Calculated properties

At the optB88-vdW level, Ta replacing Nb (site 2 of 3) in Nb₃SeTe₇W (Cm, no. 8) (1 in 9) shows a density of states within about 0.4 eV of the Fermi level of 0.644 states/eV per atom. At the DFT-LDA level, a sheet of PtSSe (P-3m1) (3 layers) (remark: doubtful) shows an ionization potential of 5.04 eV. According to HSE06 hybrid DFT, O₄PdPtRb₂(0 1 0) surface (Amm2, no. 38) (9.7 Å film) has a theoretical band gap of 0.00 eV. At the DD-RSH-CAM level, RhYZn₄ (F4̄3m, no. 216) shows a theoretical widest gap near the Fermi level of 0.313 eV and a theoretical gap between filled and empty levels of 0.313 eV. At the DFT-LDA level, Al substituting for Sb in rhombohedral Sb (R-3m) (1 in 32) shows a substitution energy of 0.31 eV. According to rVV10, Zr replacing Bi (site 2 of 2) in Bi₃Se₄ (R3̄m, no. 166) (1 in 12) has a substitution energy of -1.35 eV. According to r2SCAN meta-GGA, AsBr₅Cs₂ (I4mm, no. 107) has a theoretical widest gap near the Fermi level of 2.879 eV and a theoretical gap between filled and empty levels of 2.879 eV. According to optB88-vdW, BaCu2Si (P63/mmc) has a density of states within about 0.2 eV of the Fermi level of 0.401 states/eV per atom. At the r2SCAN meta-GGA level, Ge substituting for O (site 1 of 3) in Ta2O5 (Pmmn) (5% Ge) shows a lattice constant a of 3.737 Å, a lattice constant b of 13.92 Å, a lattice constant c of 3.828 Å, a mean distance from the doped site to its 2 nearest neighbours of 2.434 Å and a change in volume per atom of 2.981 %. According to GGA-PBEsol, Bi₄Cs₃Ni₂Rb (Amm2, no. 38) has an energy of mixing from Cs2NiBi2 and Rb2NiBi2 in the Cmcm structure of -3.185 meV/atom. According to GGA-PBEsol, a neutral Ag-on-Bi antisite in Ag₂BiPSr₂ (P3m1, no. 156) (24-atom cell, from the pure elements) has a defect formation energy of 1.50 eV. At the r2SCAN+rVV10 level, Co₂GePSr(1 0 0) surface (I4mm, no. 107) (5.7 Å film) (remark: doubtful: it includes the strain energy of another functional's geometry) shows a surface energy of 1.69 J/m². At the GGA-PBEsol level, AuBiMg₂Pd₄(112̄0) surface (R3̄m, no. 166) (4.5 Å film) shows a surface energy of 1.04 J/m². According to HSE06 hybrid DFT, Ga replacing Zn in IrLaZn (P31m, no. 157) (1 in 9) (remark: doubtful: it includes the strain energy of another functional's geometry) has a substitution energy of -0.61 eV. According to MACE-MPA-0 (machine-learned potential), the (101) surface of Y5PtAu4 (P4/mmm) (10.4 Å film) has a surface energy of 1.02 J/m². At the GGA-PBEsol level, a neutral Al-on-Co antisite in Al₃Co (Cmcm, no. 63) (24-atom cell) shows a density of states within about 0.4 eV of the Fermi level of 0.338 states/eV per atom.